First-principles data

Calculations on the reaction MoO2(acac)2* + O* → MoO2(acac)* + CH3C(O)2CHC(CH3)O* on Mo(321) (acac: acetylacetonate) with rev-vdW-DF2 (remark: this method puts whole depositions too far uphill) yield an energy of reaction with all species adsorbed separately of -0.61 eV.
Calculations on the reaction Zn-O + HCl → Zn-Cl + H-O of one molecule with one Zn-O bond in Zn2SiO4 (amorphous) (one 1.92 Å Zn–O bond picked for a low transition state and a low product, attacked Zn bonded to 4 O, leaving O bonded to 1 Si and 2 Zn at 94° and 153° to the bond) with PBE0-D3(BJ) on r²SCAN+rVV10 geometries (remark: the same calculation in r2SCAN+rVV10 missed its lab check on reaction energies; a learned potential made the glass; other bonds change too; the search is unsure in glasses with a metal; the molecule splits at another bond first; the attacked bond doesn't fully break; counted from a lower form of the glass) yield an energy of the product minus that of the free molecule plus the empty glass of -2.17 eV.
Calculations on interstitial H (H_i) diffusion in NbSi2 (niobium disilicide) (#180) (∥ (001) plane, direction of lowest diffusivity, no quantum tunneling) with r²SCAN + harmonic transition-state theory (remark: not checked against measurements) yield a log10 diffusivity (m²/s, T = 100 °C) of -13.0, a log10 diffusivity (m²/s, T = 400 °C) of -10.0, a log10 diffusivity (m²/s, T = 800 °C) of -8.7, a diffusion activation energy Q (from the slope of the Arrhenius plot at 400 °C) of 0.48 eV and a log10 of the diffusion pre-exponential factor D0 (m²/s) at 400 °C of -6.4.
With DFT-LDA, we obtain for polar orthorhombic (Pca21) ZrO2 with Al on 6.25% of the cation sites and Cl on 3.12% of the anion sites (stress-free, one quasi-random Zr30Al2O62Cl2 cell, single domain, axis 1 the long one and 3 along the polarization as counted from fluorite) (remark: not checked against measurements; uncertain, as one strain is very soft) a piezoelectric coefficient d33 of -3.6 pm/V, a piezoelectric coefficient d31 of -3.0 pm/V, a piezoelectric coefficient d32 of -3.7 pm/V, a piezoelectric coefficient d15 of -4.2 pm/V and a piezoelectric coefficient d24 of 8.3 pm/V.